| crystal | space group | system | method | result |
|---|---|---|---|---|
| GeBi2Te4 | - | ultrathin sheet, under an in-plane biaxial strain of +2% | DFT (PBEsol) | electron affinity 4.52 eV |
| Mo3RuNi2Si3 | #156 | (0001) biaxial strain, ε = +1% | DFT (PBE) | strain normal to the (0001) plane -0.843 % |
| Si7C3 | Imm2 | at 8 GPa | DFT (PBEsol) | longest distance from C to its first shell of neighbours 1.928 Å; change in volume -5.577 % |
| HfCrN2 | #187 | - | DFT (LDA) | net magnetic moment 0.43 μB per atom |
| Al4As3Sb | #25 | - | LAK | bulk modulus 66 GPa |
| Ag2CuIn | #119 | - | AM05 | formation energy 0.02 eV per atom |
| orthorhombic magnesium silicon nitride | - | (010) biaxial strain, ε = +2.4% | DFT (PBEsol) | lowest optical phonon at the zone centre (negative if imaginary) 203.0 cm⁻¹; mean electronic relative permittivity 4.467 |
| Y8Co5C12 | #12 | - | DFT (PBE) | net magnetic moment 0.00 μB per atom |